NdCF (001) (space group C2/m) / r2SCAN+rVV10 / work function 2.91 eV
Hf6FeGa2 intermetallic (space group P-62m) / r2SCAN / density 12.24 g/cm³ / energy above competing phases 31 meV/atom / cohesive energy 5.76 eV/atom / states at Fermi level 0.99 per eV per atom
BiScO4 (space group P2/c) / HSE06, of the electrons alone, at long wavelengths / birefringence 0.131 / refractive index 2.168
Sc2SeS2 (space group Immm) / r2SCAN+rVV10 / energy of formation -2.12 eV/atom
TlBaAg2Te4 (thallium barium silver telluride) (space group I4mm) / r2SCAN+rVV10, harmonic / root-mean-square displacement of Te along one axis at 298 K by r2SCAN with dispersion forces 0.1293 Å
K2SnP2 (space group Ibam) / HSE06 / theoretical band gap 2.16 eV
LiNb2O5 (lithium niobium oxide) (space group Cc) / r2SCAN / volume 11.6 Å³/atom
Zr2Cu2Zn15 intermetallic (space group R-3m) / isotropic Eliashberg theory in r2SCAN / superconducting temperature by isotropic Eliashberg theory 0.1 K
PbZrO3 (space group Amm2) / r2SCAN / electronic permittivity by r2SCAN 5.49; vs measured: PbZrO3 (Pbam): electronic permittivity = 4.8
Mg2Ni3Zn intermetallic (space group P63/mmc), (11-20) facet, no spin / r2SCAN / work function 3.99 eV
La2Fe2Si2N (space group C2/m) / r2SCAN / volume 18.2 Å³/atom
Y5Al2O2 (yttrium aluminum oxide) (space group Imma), (010) facet / r2SCAN / surface energy 0.89 J/m2